{"formula": "the reaction Cu(acac)2* → Cu(acac)* + acac* on Al/Cu-terminated η2-CuAl(001) (axes b < c < a)", "case": "acac: acetylacetonate", "xc": "optB88-vdW//rev-vdW-DF2", "remark": "this method puts whole depositions too far uphill", "surface reaction energy ΔE, each adsorbate in its own cell [eV]": -1.19}
{"formula": "the gas-phase dissociative electron attachment e⁻ + MgCpCl → MgCl⁻ + Cp", "xc": "PBE0-D3(BJ)//ωB97X-D3(BJ)", "remark": "not checked against measurements", "0 K thermochemical threshold energy [eV]": 1.96}
{"formula": "transition state of the gas-phase protolysis Rh(EtCp)(cod) + HCOOH → Rh(HCOO)(cod) + EtCpH", "case": "singlet path; EtCpH: 1-ethylcyclopentadiene, cod: 1,5-cyclooctadiene", "xc": "ωB97X-D3(BJ)", "magnitude of the imaginary wavenumber [1/cm]": 1487, "Hirshfeld fragment charge (first reactant) [e]": 0.10}
{"formula": "wurtzite gallium mononitride", "case": "complex formed by substitutional Fe on the Ga site and substitutional In on the Ga site, spin state with total moment 5 μB for defect charge 0 and 4 μB for defect charge -1, metastable form of the defect at charge -1", "xc": "HISS", "remark": "such values missed their lab check", "emission bandwidth at 0 K for electron capture by a center of charge 0 [eV]": 0.49, "full width at half maximum of the emission band at 0 K for hole capture at charge -1 [eV]": 0.50}
{"formula": "HfO2", "sg": "Pca21", "case": "interstitial Fe", "xc": "DD-RSH-CAM", "remark": "a lower state may be missing; a further charge may be stable; this method missed its lab check", "lowest charge state that is stable [e]": -2}
{"formula": "H-covered NbN(100) at a coverage of 7.7 H atoms/nm², starting from the clean surface", "case": "0.78 nm^2 surface supercell", "xc": "r2SCAN+rVV10", "remark": "a rebuilt layer, which a real surface needn't reach", "mean net atomic charge (Bader) before modification, surface Nb that gains 1 added H neighbours [e]": 1.77, "mean Bader charge of surface Nb bonded to 1 added H, after modification [e]": 1.66, "initial mean bond distance to back-bonded N neighbours, intact bonds, for surface Nb that takes up 1 added H [Å]": 2.195, "mean bond distance from surface Nb carrying 1 added H to its back-bonded N neighbours, intact bonds, after modification [Å]": 2.195}
{"formula": "(2×2)-O/Ru(0001) (0.25 ML, hcp hollow)", "case": "Cl atom (in Cl4W; bonded to W) of reacted WCl6 (split into Cl4W (on O and Ru) and 2 × Cl (on Ru)), adsorbed at a surface density of 0.99 × 10¹⁴ per cm²", "xc": "r2SCAN on r2SCAN+rVV10 geometries", "remark": "other products may be lower", "ground-state Bader charge of Cl [e]": -0.52, "Bader charge on core-ionised Cl, counting the hole's positive charge [e]": 0.03, "increase in the adsorbate's Bader electron population with the core hole (an overestimate of the charge transfer)": 0.90}
{"formula": "osmium monosilicide", "sg": "Pm-3m", "case": "free-standing [100] NW (diameter 0.81 nm), 12 atoms/cell, cell formula Os6Si6, 300 K, I ∥ wire axis", "xc": "r2SCAN meta-GGA", "remark": "not checked against measurements; magnetic here, unlike the bulk, perhaps spuriously; functionals differ widely on its moments; its moments gain little, and may vanish with more k-points", "ballistic conductance G with a rigid -0.2 eV shift of the Fermi level [G₀]": 5.21, "ballistic conductance G with a rigid -0.1 eV shift of the Fermi level [G₀]": 5.98, "ballistic conductance G with a rigid +0.1 eV shift of the Fermi level [G₀]": 5.49, "ballistic conductance G with a rigid +0.2 eV shift of the Fermi level [G₀]": 6.31}
{"formula": "polar Pca2₁ phase of HfO2 with 6.25 cat.% Sr and 6.25 cat.% W", "case": "zero external stress, one Hf28Sr2W2O64 SQS supercell, one domain, index 1 for the long axis and 3 for the polar axis, pointing along P relative to fluorite", "xc": "r2SCAN+rVV10", "clamped-ion term e33^(0) [C m⁻²]": 0.61, "internal-strain contribution to the piezoelectric constant e33 [C m⁻²]": -2.22, "frozen-ion elastic constant C33 [GPa]": 445}
{"formula": "MgO", "sg": "Fm-3m", "case": "Au on Mg's site, charge 0, spin 1/2, about D4h symmetry, nucleus: O with 5 Mg at 1.93 to 2.10 Å and 1 Au at 2.36 Å, 2.36 Å from the atom with the most spin, mean of 2 alike", "xc": "PBEsol on HSE06 geometries", "¹⁷O A_iso [MHz]": 6.26, "electron–nuclear dipolar coupling constant T for ¹⁷O (A∥ = A_iso + 2T) [MHz]": 0.62, "¹⁷O CQ [MHz]": -0.05, "integrated spin magnetization in the atom's Voronoi volume [electrons]": -0.009}
{"formula": "amorphous In-Zn-O with In:Zn = 5:1", "case": "O atom (neighbours In at 2.08 Å (which has 4 O), In at 2.10 Å (5 O), In at 2.17 Å (6 O); 2.49 Å from the defect) at interstitial H (charge -1; as H on metal; nearest metals In at 1.8 Å, In at 1.9 Å, In at 2.1 Å, Zn at 3.1 Å and In at 3.4 Å)", "xc": "r2SCAN ΔSCF", "remark": "not checked against measurements; a learned potential made the glass; the structure isn't a minimum in HSE06; usually not the lowest form at this charge; without the cell's charged background, about 0.2 eV higher per unit of positive charge", "O 1s chemical shift in binding energy, referenced to the average of all O sites in the defect-free film [eV]": -0.62}
{"formula": "perovskite-phase SrZrO3 with 1 aluminum and 1 tantalum co-substituted for zirconium in every 8 formula units", "case": "most stable configuration found, cell and ions fully relaxed, P-1 symmetry", "xc": "HSE06 on r2SCAN+rVV10 geometries", "remark": "not checked against measurements", "theoretical electronic band gap [eV]": 4.76}